Calculated properties

Cl substituting for Mo at the coincidence interface of tetragonal MoSi2(110) with Si-terminated 3C-SiC(111), 1 solute per 0.71 nm², 4:9 surface unit cell match, twist angle 0.1°, SiC strain -2% and -2.3%; RPBE (remark: not checked against measurements; an idealized interface, with no sites tried inside the SiC; the solute relaxes over 1 Å off that site); solute segregation energy to the energetically preferred site from a substitutional site in bulk MoSi2 (negative if bound) -3.75 eV
Cl substituting for Mo at the metastable form of the coincidence interface of tetragonal MoSi2(110) with O-terminated α-quartz SiO2(0001), 1 solute per 1.59 nm², 9:7 surface unit cell match, twist angle 19°, SiO2 strain 4.4% and 4%; r2SCAN (remark: not checked against measurements; an idealized interface, with no sites tried inside the SiO2; the partner has distorted; the clean interface may be only metastable; a lower, rearranged form isn't counted; the host has moments that may be an artifact; the solute relaxes over 1 Å off that site); solute segregation energy to the energetically preferred site from a substitutional site in bulk MoSi2 (negative if bound) -7.00 eV
Cu substituting for Si at the (211) twin boundary in C11b MoSi2, one Si atom replaced by solute per 0.85 nm² of GB, 2.5 Å from the boundary plane; r2SCAN (remark: not checked against measurements); E_seg vs. substitutional solute in bulk MoSi2 (E_seg < 0: segregation favored) -0.42 eV
chlorine on Si sites in the tetragonal MoSi2(110) / Ta-terminated WC-type TaN(0001) coincidence interface, 1 solute per 0.71 nm², 4:9 surface unit cell match, twist angle 0.1°, TaN strain 2.8% and 2.5%; r2SCAN (remark: not checked against measurements; an idealized interface, with no sites tried inside the TaN); solute segregation energy to the energetically preferred site from a substitutional site in bulk MoSi2 (negative if bound) -1.44 eV
S on the Si site at the coincidence interface between tetragonal MoSi2(110) and N-terminated TiN(111), solute occupying the most compressed Si site, one per 0.71 nm², surface cells matched 4:9, rotated by 0.1°, TiN strained 0.9% and 0.6%; r2SCAN (remark: not checked against measurements; an idealized interface, with no sites tried inside the TiN; the solute relaxes over 1 Å off that site); E_seg vs. substitutional solute in bulk MoSi2 (E_seg < 0: segregation favored) -0.81 eV
S substituting for Si at the coincidence interface of tetragonal MoSi2(110) with Ti(0001), replacing silicon 0.5 Å away from the interface, one solute atom every 0.71 nm², titanium strained 2.8% and 2.5% to fit a 4:9 ratio of surface cells at 0.1° rotation; r2SCAN (remark: not checked against measurements; an idealized interface, with no sites tried inside the Ti; a lower structure may exist; a lower, rearranged form isn't counted); E_seg vs. substitutional solute in bulk MoSi2 (E_seg < 0: segregation favored) -1.61 eV
Si substituting for Mo at the coincidence interface of tetragonal MoSi2(110) with β-Si3N4(0001), substituting on the most compressed Mo site, one antisite atom per 0.53 nm², matched at 3:1 surface cells, rotated by 29.9°, Si3N4 strained by 3.1% and 2.8%; r2SCAN (remark: not checked against measurements; an idealized interface, with no sites tried inside the Si3N4; the two sides sheared, so it depends on the coverage); E_seg vs. substitutional solute in bulk MoSi2 (E_seg < 0: segregation favored) -4.84 eV